DFT results

According to DFT (PBEsol), In3AlSb2As2 in C2 (+1.6% biaxial strain in the (100) plane) has an energy relative to the unstrained cell of 2.862 meV/atom and a mean in-plane stress, positive in tension of 1.049 GPa.
At the DFT (PBE) level, tetragonal SiTi in I4̄m2 shows a volume of 16.0 Å³ per atom.
According to DFT (PBEsol), orthorhombic SrPbHf₂O₆ in Pmm2 has a volume of 14.1 Å³ per atom.
According to DFT-LDA, Pb3Si5 in Amm2 has a bulk modulus of 61 GPa.
At the PET-OMAD-S (machine-learned potential) level, Be2Ta in Fd-3m (at 9 GPa) (remark: without LO-TO splitting) shows a top optical phonon of 658 cm⁻¹.
At the revPBE level, trigonal Ag₂ScAlO₄ in P3̄m1 shows a bulk modulus of 125 GPa.
At the DFT (PBEsol) level, monoclinic InGaAl₂P₄ in Cm (-3% biaxial strain in the (001) plane) shows a hole mass (harmonic mean over directions) of 0.285 m_e, an energy relative to the unstrained cell of 17.85 meV/atom and a mean in-plane stress, positive in tension of -4.487 GPa.
According to DFT (PBE), Ta2NbMoCo8 in P3m1 (+1.6% uniaxial strain along [0001]) has a net moment of 0.48 μB per atom.